First-principles data

formula; space group; system; theory; remark; result
A15 Mo3Al; Pm-3n; (100) face; RPBE; -; "E_ads(O) from RPBE -1.44 eV; E_ads(C) from RPBE 1.41 eV; ΔE_C* − ΔE_O* (RPBE) 2.85 eV"
CuSn2Sb3; Cc; -; RPBE; +0.27 eV on another face; E_ads(O) from RPBE 0.49 eV
Zr2Fe3Ir; P63/mmc; (11-20) face, slab: large; RPBE; -; E_ads(O) from RPBE -2.497 eV
Nb3B4; Immm; (010) face, slab: large; RPBE; -; E_ads(O) from RPBE -2.585 eV